Simulation summary

We ran r²SCAN on orthorhombic BeGeAsP in I212121 and found that its energy separation between the two highest valence bands is 0.01 eV.